Simulation summary

When a (101)-oriented surface of K-Pt-Ga compound KPtGa<sub>6</sub> [P4/mmm] (alternative slab cut) is calculated with r2SCAN, the E<sub>surf</sub> is 0.78 J/m2.

We ran r²SCAN+rVV10 on a (203)-oriented surface of Pt-Cu compound Pt<sub>2</sub>Cu [Pnma] and found that its E<sub>surf</sub> is 2.05 J/m2.

We ran r2SCAN on the (301) surface of Ti4WGe3 [I4/mcm] and found that its E<sub>surf</sub> is 2.14 J/m2.

When a (11-22)-oriented surface of lanthanum osmium boride LaOs<sub>2</sub>B<sub>2</sub> [P6<sub>2</sub>22] is calculated with r²SCAN+rVV10, the E<sub>surf</sub> is 2.10 J/m2.